Simulation summary

| Crystal | Functional | Remark | Result |
|---|---|---|---|
| Fm-3m CaSe(100)/Fm-3m MgS(100) interface | r2SCAN+rVV10 with HSE06 band edges | - | Ev(CaSe) - Ev(MgS) 1.03 eV; Ec(CaSe) - Ec(MgS) 0.0378 eV |
| I-42d CdSiAs2(101) on Pm-3m BaZrO3(110) | r2SCAN+rVV10 with HSE06 band edges | - | Ev(CdSiAs2) - Ev(BaZrO3) 2.36 eV; Ec(CdSiAs2) - Ec(BaZrO3) -0.863 eV |
| Fm-3m Ba2MgWO6(100) on Fm-3m BaTe(100) | r2SCAN+rVV10 with HSE06 band edges | - | Ev(Ba2MgWO6) - Ev(BaTe) -2.84 eV; Ec(Ba2MgWO6) - Ec(BaTe) -0.597 eV |
| Fm-3m CaS(100) on P4mm BaTiO3(100) | r2SCAN+rVV10 with HSE06 band edges | - | Ev(CaS) - Ev(BaTiO3) 1.74 eV; Ec(CaS) - Ec(BaTiO3) 1.85 eV |
| P3221 SiO2(10-10)/Cmc21 Mg2PN3(100) interface | r2SCAN+rVV10 with HSE06 band edges | - | Ev(SiO2) - Ev(Mg2PN3) -3.43 eV; Ec(SiO2) - Ec(Mg2PN3) -0.720 eV |
| I4/mmm Ba2ZrO4(001) on P63mc BeO(10-10) | r2SCAN+rVV10 with HSE06 band edges | - | Ev(Ba2ZrO4) - Ev(BeO) 0.563 eV; Ec(Ba2ZrO4) - Ec(BeO) -4.42 eV |
| R-3 CrGeTe3(0001)/P63/mmc InGaO3(0001) interface | r2SCAN+rVV10 with HSE06 band edges | - | Ev(CrGeTe3) - Ev(InGaO3) 2.74 eV |
| P-4m2 Ga2AsP(112) [zincblende (110)]/Pna21 MgGeN2(010) interface | r2SCAN+rVV10 with HSE06 band edges | - | Ev(Ga2AsP) - Ev(MgGeN2) 1.81 eV; Ec(Ga2AsP) - Ec(MgGeN2) -0.595 eV |
| Fdd2 Ba3P4(110)/F-43m ZnS(100) interface | r2SCAN+rVV10 with HSE06 band edges | - | Ev(Ba3P4) - Ev(ZnS) 1.18 eV; Ec(Ba3P4) - Ec(ZnS) -1.15 eV |
| R-3m BaGeF6(01-12)/C2/m MgV2O6(001) interface | r2SCAN+rVV10 with HSE06 band edges | - | Ev(BaGeF6) - Ev(MgV2O6) -3.23 eV; Ec(BaGeF6) - Ec(MgV2O6) 1.34 eV |
| Pca21 HfO2(110)/Pnma P2O5(100) interface | r2SCAN+rVV10 with HSE06 band edges | - | Ev(HfO2) - Ev(P2O5) 4.09 eV; Ec(HfO2) - Ec(P2O5) 2.53 eV |
| C2/c VS4(11-1)/R-3m RbTbS2(10-14) interface | r2SCAN+rVV10 with HSE06 band edges | 4f levels left out | Ev(VS4) - Ev(RbTbS2) 0.110 eV; Ec(VS4) - Ec(RbTbS2) -1.46 eV |
| P63/mmc WS2(0001)/Amm2 BaTiO3(100) interface | r2SCAN+rVV10 with HSE06 band edges | - | Ev(WS2) - Ev(BaTiO3) 1.67 eV; Ec(WS2) - Ec(BaTiO3) -0.345 eV |
| P63/mmc InSe(0001) on P63/mmc CaIn2P2(0001) | r2SCAN+rVV10 with HSE06 band edges | - | Ev(InSe) - Ev(CaIn2P2) -1.05 eV; Ec(InSe) - Ec(CaIn2P2) -1.07 eV |
| P63/mmc MoSe2(0001)/Fmmm Cs2P3(111) interface | r2SCAN+rVV10 with HSE06 band edges | - | Ev(MoSe2) - Ev(Cs2P3) -0.936 eV; Ec(MoSe2) - Ec(Cs2P3) -0.923 eV |
| C2 BaTi2O5(10-1)/I4/mmm Th2N2Te(103) interface | r2SCAN+rVV10 with HSE06 band edges | - | Ev(BaTi2O5) - Ev(Th2N2Te) -2.68 eV; Ec(BaTi2O5) - Ec(Th2N2Te) -1.16 eV |